MgCu2SiSSe3 (Cm, #8) was studied in r2SCAN, where its orientationally averaged effective hole mass (harmonic average) equals 0.517 m_e.

ZrGeO4 (I41md, #109) was studied in LDA, where its orientationally averaged effective hole mass (harmonic average) equals 1.703 m_e.

Within r2SCAN, Ag2PbSnS2Se2 (C2) is found to have an orientationally averaged effective hole mass (harmonic average) of 0.593 m_e and a frequency of the highest optical mode at Γ in the computed cell of 333.2 1/cm.

Within PBEsol, Hf2N2Te (Immm, #71) is found to have an orientationally averaged effective hole mass (harmonic average) of 0.654 m_e, a Voigt–Reuss–Hill shear modulus of 54.61 GPa, a polycrystalline Young's modulus (Hill) of 142.8 GPa, a Hill-averaged Poisson ratio of 0.307 and an aggregate compressional wave velocity VP of 4.666 km/s.

ordered Sr0.5Ca0.5O2 (C2, #5) was studied in AM05, where its orientationally averaged effective hole mass (harmonic average) equals 1.496 m_e.

ordered Al1.5In0.5SiO5 (Pnn2, #34) was studied in r2SCAN+rVV10 (remark: doubtful), where its orientationally averaged effective hole mass (harmonic average) equals 3.314 m_e.

Within r2SCAN, CdZn4Se4Te (Cm) is found to have an orientationally averaged effective hole mass (harmonic average) of 0.281 m_e.

Within EV93, NaCaBN2 (I-4m2, #119) (remark: doubtful) is found to have an orientationally averaged effective hole mass (harmonic average) of 4.472 m_e.